{"formula": "isolated Ru adatom on the bare AlN(10-10) surface", "xc": "transition-state theory on PBEsol with r²SCAN+rVV10's prefactor", "remark": "the same calculation in r2SCAN+rVV10 missed its lab check on barriers; assumes that the spin changes freely along the path; functionals disagree on its spin", "adatom hop rate per path along the second-easiest diffusion direction at 25 °C [s⁻¹]": 4.2e-16, "adatom hop rate per path along the second-easiest diffusion direction at 100 °C [s⁻¹]": 1.4e-10, "adatom hop rate per path along the second-easiest diffusion direction at 250 °C [s⁻¹]": 0.00029, "adatom hop rate per path along the second-easiest diffusion direction at 400 °C [s⁻¹]": 0.93}